Computed values

formula, system, functional, remark, result
amorphous Ga₂O₃ (a-Ga₂O₃), O atom (of those within 4 Å) whose 1s level changes most at an O vacancy (charge +2), HSE06 on r2SCAN geometries, such values missed their lab check; a learned potential made the glass; some sites aren't minima in HSE06; some sites include a lasting rearrangement of the glass, size of the quadrupole coupling C_Q of ¹⁷O (mean over 16 sites) 5.80 MHz; size of the quadrupole coupling C_Q of ¹⁷O (lowest of 16 sites) 3.66 MHz; size of the quadrupole coupling C_Q of ¹⁷O (highest of 16 sites) 7.75 MHz; scatter (1σ) of the size of the quadrupole coupling C_Q of ¹⁷O (over 16 sites) 1.19 MHz
amorphous In-Ga-Zn oxide (In:Ga:Zn = 3:1:1), O atom (of those within 4 Å) whose 1s level changes most at an O vacancy holding one H (charge +1), HSE06 on r2SCAN geometries, such values missed their lab check; a learned potential made the glass; some sites include a lasting rearrangement of the glass, size of the quadrupole coupling C_Q of ¹⁷O (mean over 12 sites) 3.58 MHz; size of the quadrupole coupling C_Q of ¹⁷O (lowest of 12 sites) 1.95 MHz; size of the quadrupole coupling C_Q of ¹⁷O (highest of 12 sites) 5.52 MHz; scatter (1σ) of the size of the quadrupole coupling C_Q of ¹⁷O (over 12 sites) 1.28 MHz